Simulation summary

compound	case	theory	formation energy [eV]
orthorhombic RhGe	neutral rhodium-on-germanium antisite (RhGe), 32-atom cell, Ge-rich	PET-OMat-S (machine-learned potential)	3.47